Compound & Symmetry & Case & Theory & Remark & Result \\
\hline
Mg$_2$LuBiO$_6$ & R3, no. 146 & - & r2SCAN & doubtful & hole mass (harmonic mean over directions) 3.120 m_e \\
In$_2$Te$_2$ClBr & Cm, no. 8 & - & LDA & - & hole mass (harmonic mean over directions) 0.774 m_e \\
CdCN2 & P63/mmc & - & TASK & doubtful & hole mass (harmonic mean over directions) 0.759 m_e \\
ilmenite-type zinc metasilicate & - & +2% biaxial strain in the (10-10) plane, other dimensions held & r2SCAN & doubtful & hole mass (harmonic mean over directions) 2.054 m_e \\
RbMgAgTe2 & I-4m2 & - & HSE06 & doubtful & hole mass (harmonic mean over directions) 0.875 m_e \\
KMgBiCl$_6$ & P312, no. 149 & at 3 GPa & r2SCAN & - & hole mass (harmonic mean over directions) 2.517 m_e \\
Ba$_2$LaTaO$_6$ & R-3, no. 148 & -1.5% biaxial strain in the (11-20) plane, other dimensions held & r2SCAN & doubtful: the cells may differ in a second way, such as a distortion that only some of them made, so their differences needn't come from the stated change & hole mass (harmonic mean over directions) 1.500 m_e; energy relative to the unstrained cell 6.955 meV/atom; mean in-plane stress, positive in tension -4.353 GPa \\
NaLi$_2$Rh$_3$Se$_6$ & R-3, no. 148 & - & r2SCAN & - & hole mass (harmonic mean over directions) 1.442 m_e \\
H3PO4 & Cm & - & rev-vdW-DF2 & doubtful & hole mass (harmonic mean over directions) 2.800 m_e \\
BeAg₂SiTe₃S & P1, No. 1 & - & PBEsol & - & hole mass (harmonic mean over directions) 0.231 m_e; median energy of the optical transitions 3.857 eV \\
CdZrN2 & I41/amd & - & r2SCAN & - & hole mass (harmonic mean over directions) 0.578 m_e; shear modulus (Hill average) 89.36 GPa; Young's modulus (Hill average) 230.5 GPa; elastic constant C12 169.4 GPa; elastic constant C13 133.5 GPa \\
strontium aluminum niobate & Fm-3m, no. 225 & +3% biaxial strain in the (001) plane & HSE06 & doubtful & hole mass (harmonic mean over directions) 1.171 m_e \\